Simulation summary

Within DSH, Sr3Zn3SeTeS4 (space group C2) is found to have a calculated band gap of 2.42 eV.